DFT results

[r2SCAN+U] NiTaO4 (P2/c), at 600 kelvin: wavenumber below which vibrational modes carry 50% of the heat current = 69 cm-1, wavenumber below which vibrational modes carry 90% of the heat current = 291 cm-1
[r²SCAN] Ba2WO5 (Pnma): vibrational Helmholtz energy A_vib at 50 K = 56 meV atom⁻¹, vibrational Helmholtz energy A_vib at 100 K = 52 meV atom⁻¹, vibrational Helmholtz energy A_vib at 200 K = 38 meV atom⁻¹, vibrational Helmholtz energy A_vib at 298 K = 15 meV atom⁻¹, vibrational Helmholtz energy A_vib at 600 K = -93 meV atom⁻¹, vibrational Helmholtz energy A_vib at 1000 K = -292 meV atom⁻¹
[r2SCAN and r2SCAN+rVV10] CuBe2GaTe4 (I-42m): largest linear electro-optic coefficient = 2.32 pm/V, max. electro-optic FOM (n³r) = 59.3 pm/V, max. EO figure of merit n³r/εr (εr parallel to the field) = 5.79 pm/V
[r2SCAN + SOC] Sr2Bi3 (Pnna), holes (remark: The undoped crystal's own electrons and holes change the coefficient by 10 μV/K or more up to 10²¹ per cm³ at 300 K, up to 10²¹ at 600 K and up to 10²¹ at 900 K, and the second set's often at heavier doping and lower temperature too. Those values, of which some even have their sign reversed, hang on the overlap, and on giving electrons and holes the same relaxation time. r2SCAN can close a real gap. HSE06 gives these bands no gap): Seebeck coefficient at 900 K and a carrier concentration of 1e+18 cm⁻³ = -18 uV/K, Seebeck coefficient at 900 K and a carrier concentration of 1e+19 cm⁻³ = -18 uV/K, Seebeck coefficient at 900 K and a carrier concentration of 1e+20 cm⁻³ = -18 uV/K, Seebeck coefficient at 900 K and a carrier concentration of 1e+21 cm⁻³ = -22 uV/K
[r2SCAN + SOC] cotunnite-type thorium disulphide, electrons: Seebeck coefficient at 900 K and a carrier concentration of 1e+18 cm⁻³ = -603 uV/K, Seebeck coefficient at 900 K and a carrier concentration of 1e+19 cm⁻³ = -406 uV/K, Seebeck coefficient at 900 K and a carrier concentration of 1e+20 cm⁻³ = -215 uV/K, Seebeck coefficient at 900 K and a carrier concentration of 1e+21 cm⁻³ = -66 uV/K
[r2SCAN+U and HSE06] BiNi2InO6 (R3): stiffness matrix element C11 = 283 GPa, stiffness matrix element C12 = 136 GPa, stiffness matrix element C13 = 113 GPa, stiffness matrix element C33 = 219 GPa, stiffness matrix element C44 = 79.6 GPa, stiffness matrix element C14 = -1.0 GPa
[r²SCAN] InAs3O9 (Cc): εs = 6.7
[r²SCAN] Ag2MgSiSe3S (Cm), at 300 kelvin: cubic force at classical thermal amplitudes (% of harmonic) = 22, four-phonon percentage of the total scattering rate of heat-carrying phonons = 27, off-diagonal contribution to lattice thermal conductivity in percent = 23
[r2SCAN+rVV10] moly disulfide (P-6m2): ΔE_hull = 8 meV atom⁻¹, cohesive energy Ec = 5.03 eV/atom, crystal density = 4.76 g cm⁻³ [measured: MoS2 (P63/mmc): cohesive energy = 5.13 eV per atom (heats of formation); MoS2 (molybdenite, P63/mmc): density = 5.06 g/cm³]
[r²SCAN] Na4NpO4(OH)3·2H2O (P-1) (remark: without LO-TO splitting): top zone-centre optical mode = 3745 cm-1
[r²SCAN] CuAu-I-type platinum manganese, at 300 kelvin: cubic force at classical thermal amplitudes (% of harmonic) = 15, four-phonon percentage of the total scattering rate of heat-carrying phonons = 9, off-diagonal contribution to lattice thermal conductivity in percent = 0.00
[HSE06 + SOC] Na2GeS3 (P21/c), holes: Seebeck coefficient at 600 K and a carrier concentration of 1e+18 cm⁻³ = 614 uV/K, Seebeck coefficient at 600 K and a carrier concentration of 1e+19 cm⁻³ = 416 uV/K, Seebeck coefficient at 600 K and a carrier concentration of 1e+20 cm⁻³ = 227 uV/K, Seebeck coefficient at 600 K and a carrier concentration of 1e+21 cm⁻³ = 84 uV/K
[r²SCAN] olivine-type NaErGeO4: Ge rms displacement from equilibrium along a, ⟨u_a²⟩^(1/2), at 298 K = 0.066 Å, root mean square displacement (RMSD) of Ge along the crystallographic b axis at 298 K = 0.074 Å, root-mean-square displacement of germanium along the c axis at 298 K = 0.066 Å, O rms displacement from equilibrium along a, ⟨u_a²⟩^(1/2), at 298 K = 0.086 Å, root mean square displacement (RMSD) of O along the crystallographic b axis at 298 K = 0.091 Å, root-mean-square displacement of oxygen along the c axis at 298 K = 0.084 Å
[HSE06 + SOC] BiPd2O4 (P-1): intrinsic Seebeck coefficient along the direction of highest electrical conductivity at 300 K = 769 uV/K, intrinsic Seebeck coefficient along the direction of highest electrical conductivity at 600 K = 471 uV/K, intrinsic Seebeck coefficient along the direction of highest electrical conductivity at 900 K = 355 uV/K, undoped Seebeck coefficient along the second-best conducting direction at 300 K = -875 uV/K, undoped Seebeck coefficient along the second-best conducting direction at 600 K = -525 uV/K, undoped Seebeck coefficient along the second-best conducting direction at 900 K = -397 uV/K
[r²SCAN] Ba2ZnSe2F2 (P-4m2): cV(298 K) = 0.309 J/g·K
[r2SCAN+U and HSE06] CaCoF4 (I41/a): frequency of the strongest IR mode = 403 cm-1, integrated molar absorption coefficient of the strongest IR band = 457 km/mol, total intensity of the IR-active modes = 1510 km/mol, highest polar LO phonon frequency = 524 cm-1
[r²SCAN] Cu2MgSiSe2S2 (Fmm2) (remark: signs depend on the cell's orientation): linear EO (Pockels) coefficient r51 = 0.96 pm/V, linear EO (Pockels) coefficient r42 = -0.81 pm/V, linear EO (Pockels) coefficient r33 = -0.52 pm/V, linear EO (Pockels) coefficient r23 = -0.47 pm/V, linear EO (Pockels) coefficient r13 = 0.47 pm/V
[r2SCAN+U+rVV10] KFeBr3 (Pnma): average phonon frequency of the K atoms = 107 cm-1, average phonon frequency of the Fe atoms = 145 cm-1, average phonon frequency of the Br atoms = 104 cm-1
[r²SCAN] NaNiIO6 (P312) (remark: signs depend on the cell's orientation): electronic EO coefficient r22^el = -1.68 pm/V, electronic EO coefficient r41^el = 0.00 pm/V
[r2SCAN+U] BiMn2O5 (Pbam): Bi rms displacement from equilibrium along a, ⟨u_a²⟩^(1/2), at 298 K = 0.074 Å, root mean square displacement (RMSD) of Bi along the crystallographic b axis at 298 K = 0.069 Å, root-mean-square displacement of bismuth along the c axis at 298 K = 0.071 Å, Mn rms displacement from equilibrium along a, ⟨u_a²⟩^(1/2), at 298 K = 0.068 Å, root mean square displacement (RMSD) of Mn along the crystallographic b axis at 298 K = 0.058 Å, root-mean-square displacement of manganese along the c axis at 298 K = 0.056 Å
[r²SCAN] AgIrS2 (P21/m), at 300 kelvin: a-axis lattice thermal conductivity = 13 W/(m·K), lattice thermal conductivity κl in the b direction = 14 W/(m·K), κL,c = 7.9 W/(m·K)
[r²SCAN] LiBaGe2 (Pnma): λ = 0.22, percentage of the electron-phonon coupling constant λ from the three lowest branches = 8 %, superconducting critical temperature Tc = 0.00 K, Tc (anisotropic) = 0.00 K, electronic specific heat coefficient γ including electron-phonon enhancement = 2.3 mJ/(K² mol of formula units), electronic density of states N(EF) for both spin directions = 0.20 per eV per atom
[r²SCAN] GaAs3O9 (Cc) (remark: signs depend on the cell's orientation): linear EO (Pockels) coefficient r53 = -0.20 pm/V, linear EO (Pockels) coefficient r31 = -0.19 pm/V, linear EO (Pockels) coefficient r21 = 0.07 pm/V, linear EO (Pockels) coefficient r62 = -0.05 pm/V
[r2SCAN+rVV10] Pr3Au3Bi4 (I-43d), at 600 kelvin: median MFP of heat-carrying phonons = 27 nm, median phonon group velocity (heat-carrying modes) = 1.7 km/s, median τ of heat-carrying phonons = 15 ps